| compound | symmetry | functional | computed ΔE (lowest direct gap − fundamental gap, free-standing 1L) [eV] | monolayer ionization potential [eV] | vacuum level difference across the freestanding monolayer [eV] | computed bandgap difference ΔEg (isolated layer minus bulk crystal) [eV] | 2D magnetization M2D of a freestanding layer [μB per nm²] |
|---|---|---|---|---|---|---|---|
| tetragonal BiClO | - | r2SCAN+rVV10 | 0.76 | 7.71 | 0.00 | 0.21 | 0 |
| AsMnS3 | C2/m, no. 12 | r2SCAN+rVV10 | 0.13 | 6.11 | 0.00 | 0.21 | 0 |